First-principles data

According to optB88-vdW//rev-vdW-DF2, the reaction MoH2Cp2* + O* → MoH2(cyclo[CCHCHCHCH])(Cp)* + OH* on Mo(321) (remark: the same calculation in rev-vdW-DF2 missed its lab check; a much lower path may exist) has an Ea relative to separately adsorbed reactants of 2.06 eV.

According to r2SCAN+rVV10//rev-vdW-DF2, Ru(CH3)F4* + H* -> RuF4* + CH4* on Ru (0001) (remark: the same calculation in rev-vdW-DF2 missed its lab check) has an Ea relative to separately adsorbed reactants of 1.48 eV.

At the optB88-vdW//rev-vdW-DF2 level, the reaction of adsorbed Ir(CH2CHCHCH2) with adsorbed O to give adsorbed Ir and adsorbed CH2CHCH(CH2)O on the (111) surface of iridium (remark: the same calculation in rev-vdW-DF2 missed its lab check; the saddle is only one stage's, and another may be higher; a much lower path may exist; DFT didn't follow the whole path) shows an Ea relative to separately adsorbed reactants of 1.86 eV.

At the r2SCAN+rVV10//rev-vdW-DF2 level, the reaction Rh(MeCp)(chd)* + O* → Rh(cyclo[C(CH2)CHCHCHCH])(chd)* + OH* on Rh(111) (chd: 1,3-cyclohexadiene) (remark: the same calculation in rev-vdW-DF2 missed its lab check; the slab's lower magnetic state isn't used) shows an Ea relative to separately adsorbed reactants of 1.11 eV.